{"formula": "ScOBr", "sg": "Pmmn, #59", "xc": "r2SCAN+D3(BJ)", "remark": "doubtful", "CBM effective mass [m_e]": 1.62}
{"formula": "C2H4O2SSe", "sg": "Pc", "xc": "rVV10", "CBM effective mass [m_e]": 0.99}
{"formula": "CI2Se4", "sg": "Pna2_1, #33", "xc": "r2SCAN+D3(BJ)", "remark": "doubtful: it relaxed to a cell whose proportions differ from the given one's by over 8%", "CBM effective mass [m_e]": 0.51}
{"formula": "Li4Pb2S5O", "sg": "Cm, #8", "case": "using the Li4Ge2S5O cell parameters", "xc": "DFT-r2SCAN", "CBM effective mass [m_e]": 0.35}
{"formula": "CaN6", "sg": "Fddd, #70", "case": "(100) plane strained biaxially by -3.6%, remaining dimensions unchanged", "xc": "DFT-PBEsol", "CBM effective mass [m_e]": 0.78}
{"formula": "In2Se5", "sg": "Cc", "case": "-3% uniaxial strain along [100]", "xc": "HLE16", "CBM effective mass [m_e]": 0.70}
{"formula": "NiPtO4", "sg": "P-3m1, #164", "case": "-3% uniaxial deformation along [0001], cell otherwise fixed", "xc": "rVV10", "remark": "doubtful: the gap is so narrow that the bands may be inverted", "CBM effective mass [m_e]": 1.16}
{"formula": "NaBaCoH6", "sg": "F-43m, #216", "xc": "DFT-r2SCAN", "CBM effective mass [m_e]": 0.99}
{"formula": "LaAlCl6", "sg": "C2", "xc": "DFT-PBEsol", "remark": "doubtful", "CBM effective mass [m_e]": 4.01}
{"formula": "N-Nb2O5", "expt.": "Nb2O5 (phase not stated): electron mass 3 m_e (density-of-states)", "xc": "r2SCAN+rVV10", "CBM effective mass [m_e]": 0.68}
{"formula": "Ag2HgSiSTe3", "sg": "Cm, #8", "xc": "DFT-HSE06", "CBM effective mass [m_e]": 0.15}
{"formula": "CdSiO3", "sg": "P21/c", "case": "+1% uniaxial strain along [010]", "xc": "PBEsol+D3", "CBM effective mass [m_e]": 0.37}
{"formula": "K2InSbI6", "sg": "R3, #146", "xc": "DFT-PBEsol", "CBM effective mass [m_e]": 0.18}
{"formula": "Ta3V3N10", "sg": "Amm2, #38", "case": "(001)-plane biaxial strain: +0.5%", "xc": "TM", "remark": "doubtful", "CBM effective mass [m_e]": 0.65}
{"formula": "Cs2Te3", "sg": "Cmc2_1, #36", "xc": "DFT-r2SCAN", "CBM effective mass [m_e]": 0.43}
{"formula": "C2H6Cl5SeTa", "sg": "Cmc2_1, #36", "case": "at p = 2 GPa", "xc": "r2SCAN+D3(BJ)", "remark": "doubtful", "CBM effective mass [m_e]": 3.68}
{"formula": "Zn5S3Se2", "sg": "R3m", "case": "-2.25% uniaxial strain along [0001], other dimensions held", "xc": "DFT-PBEsol", "CBM effective mass [m_e]": 0.14}
{"formula": "Ba2MgS3", "sg": "P-3m1, #164", "xc": "GLLB-SC", "CBM effective mass [m_e]": 0.48}
{"formula": "CsAgF6", "sg": "R-3, #148", "xc": "DFT-r2SCAN", "remark": "doubtful", "CBM effective mass [m_e]": 4.04}
{"formula": "AgInSe2", "sg": "P4_2/m, #84", "case": "-1% strain applied along the [100] axis", "xc": "DFT-HSE06", "CBM effective mass [m_e]": 0.42}
{"formula": "CsCoS2", "sg": "R3m, #160", "xc": "MVS", "remark": "doubtful", "CBM effective mass [m_e]": 0.65}
{"formula": "SrAg2GeS4", "sg": "Pmn2_1, #31", "case": "(100)-plane biaxial strain: -1.5%", "xc": "DFT-r2SCAN", "CBM effective mass [m_e]": 0.23}
{"formula": "CsCu2P", "sg": "I41/amd", "case": "at 2 GPa", "xc": "AK13", "CBM effective mass [m_e]": 0.51}
{"formula": "Hg2Zn5Se7", "sg": "I-4m2, #119", "xc": "vdW-DF-cx", "CBM effective mass [m_e]": 0.05}
{"formula": "Ba3AsClBr2", "sg": "P4/mmm", "xc": "r2SCAN+rVV10", "CBM effective mass [m_e]": 0.41}
{"formula": "FrK2Au3Sb2", "sg": "R-3m, #166", "xc": "DFT-r2SCAN", "remark": "doubtful", "CBM effective mass [m_e]": 0.26}
{"formula": "PdSiSe3", "sg": "C2/m, #12", "case": "-2% strain applied along the [100] axis", "xc": "rev-vdW-DF2", "CBM effective mass [m_e]": 0.32}
{"formula": "BaSiCl6", "sg": "Fm-3m", "xc": "PBEsol+D3", "CBM effective mass [m_e]": 0.56}
{"formula": "Si3GeC2", "sg": "Cmc2_1, #36", "case": "+1% strain applied along the [100] axis", "xc": "GLLB-SC", "CBM effective mass [m_e]": 0.33}
{"formula": "tellurite (TeO2)", "case": "at p = 6 GPa", "xc": "rev-vdW-DF2", "CBM effective mass [m_e]": 0.47}
{"formula": "ZrTiSnS6", "sg": "P3m1", "xc": "AK13", "remark": "doubtful", "CBM effective mass [m_e]": 0.70}
{"formula": "HfTiNi2Si2", "sg": "R3m", "xc": "SCAN", "CBM effective mass [m_e]": 0.77}